Simulation summary

Compound, Symmetry, System, Method, Substitution energy [eV]
Hf2VC3, I4/mmm, "B substituting for C (next to 2 Hf and 4 V), 1 in 15", DFT-HSE06, -0.18